DFT results

At the optB86b-vdW on r²SCAN geometries level, Na solute in Re (P6₃/mmc) (remark: the same calculation in r2SCAN missed its lab check on differences between solutes) shows a Q_vac (equilibrium, from the most stable site) of 4.51 eV.